{"formula": "Si(100) (2×1) surface with two H per dimer, one on each dimer atom", "case": "reaction Si-H* + Si2Cl6 → Si-Si(SiCl3)Cl2* + HCl (ligand exchange on a hydrogen-ended surface; SiCl3 = trichlorosilyl), periodic surface cell, 1.18 nm²", "xc": "r2SCAN+rVV10", "remark": "not checked against measurements", "precursor-state adsorption energy before reaction (negative = bound) [eV]": -0.46, "energy change on going from the separated reactants to the separated products [eV]": 0.39, "reaction energy at the most stable site found, from separated reactants to separated products [eV]": 0.30, "reaction energy to the adsorbed product state, referenced to the separated reactants, before desorption [eV]": 0.38, "product desorption energy [eV]": 0.00}